Computed values

HISS run on rutile titania, mercury on the titanium site, net spin 0 μB at charge 0 and 1 μB at charge -1, in a metastable form at charge -1 (remark: one charge is never the lowest (negative U); depends on the cell's size; from an extrapolated curve; such values missed their lab check) finished: reorganisation energy λ for q = 0, starting at the q = -1 equilibrium geometry = 1.12 eV, Huang–Rhys factor S for relaxation in charge state 0 from the geometry of charge state -1 = 16
r²SCAN with HSE06 band edges run on HZO (P2_1, no. 4), argon interstitial, an ordered alloy (remark: the carriers may be the host's own; a lower state may be missing; the guest may have taken a host atom's site; a further charge may be stable) finished: highest stable charge state = 2 e
r²SCAN-D4/SMD//B3LYP-D4 run on HF-mediated Si–N bond cleavage in the Si(NH2)2(OH)-NHSiH3 cluster model of SiN_x in water, 1 further explicit water, etchant at 1 mol/L, associative path (remark: this method missed its lab check) finished: Gibbs free energy of the product complex relative to the separated reactants at 25 °C = -85.3 kJ mol⁻¹
RPBE//rev-vdW-DF2 run on reaction 3 MoH2Cp2(g) + SiCl4(g) + 14 H2(g) → Mo3Si(s) + 15 C2H4(g) + 4 HCl(g) (remark: this method missed its lab check, putting depositions too far uphill) finished: electronic energy of reaction = -1.47 eV, Gibbs free energy of reaction at 200 °C and 1 bar partial pressure of each gas = -2.86 eV, Gibbs free energy of reaction at 300 °C and 1 bar partial pressure of each gas = -3.55 eV, Gibbs free energy of reaction at 400 °C and 1 bar partial pressure of each gas = -4.18 eV
r²SCAN+rVV10 run on β-Si3N4(0001) terminated with 6.0 NH2 and 6.0 NH groups per nm², reaction N-H* + BMe3 → N-BMe2* + CH4 (first ligand exchange), 1.50 nm² cell (remark: not checked against measurements) finished: adsorption energy prior to reaction (negative values indicate binding) = -0.85 eV, ΔE_rxn (separated reactants → separated products) = -1.40 eV, energy of reaction with all products still adsorbed, relative to the isolated reactants = -1.53 eV, E_des of the gas-phase product = 0.13 eV
r²SCAN run on MgZnO2 (Pmc2_1, no. 26), tantalum on the magnesium site, an ordered alloy (remark: this charge state isn't settled) finished: shortest Ta–O separation, defect charge +2 = 1.93 Å, off-centre displacement of the Ta atom at charge +2 = 0.12 Å
harmonic transition-state theory on optB88-vdW//rev-vdW-DF2 run on the reaction Ir(CH2CHCHCH2)(Cp)* → Ir(CH2CHCHCH2)* + (Cp)* on Ir(111) precovered with 1.9 (Cp) per nm², 1.61 nm² cell (remark: the same calculation in rev-vdW-DF2 missed its lab check on clean surfaces' barriers; the layer has a lower arrangement that the search missed; any barrier to entering the layer is left out; DFT didn't follow the whole path; may be too fast, as any rise to the separated fragments isn't counted) finished: log10 of the reactive sticking probability at 300 °C, assuming no blocking by the layer = -3.7
harmonic transition-state theory on RPBE//rev-vdW-DF2 run on Ta(CH3)3Cl2(ads) → Ta(CH3)3Cl(ads) + Cl(ads) on Si-terminated TaSi2(10-12) at an Cl precoverage of 7.9 nm⁻², 1.53 nm² cell (remark: the surface itself rearranges; the layer rearranges into a lower form than its reference; the layer has a lower arrangement that the search missed; counts from the reactant's rearranged layer; the top may be too high, as its layer is in a higher form than the reactant's; may include a further rebuilding of the surface; no saddle was found on the path; may be too fast, as any rise to the separated fragments isn't counted; the reactant is unbound in this method, so this means little) finished: base-10 logarithm of the forward reaction rate constant in s⁻¹ at 200 °C = -4.7, base-10 logarithm of the forward reaction rate constant in s⁻¹ at 300 °C = -1.3, base-10 logarithm of the forward reaction rate constant in s⁻¹ at 400 °C = 1.2